First-principles data

When the reaction O-H* + WCl5 → O-WCl4* + HCl (first ligand exchange) on α-Al₂O₃(0001), hydroxylated, 15.3 bridging OH groups/nm² (surface supercell of 1.37 nm²) is calculated with RPBE//r2SCAN+rVV10 (remark: r2SCAN+rVV10 missed its lab check on barriers; the saddle covers only part of the step), the activation energy from the adsorbed state is 0.13 eV, the ETS − E(separated reactants) is -0.02 eV and the energetic span δE, max(Ej − Ei) with state j after state i, desorption included is 0.20 eV.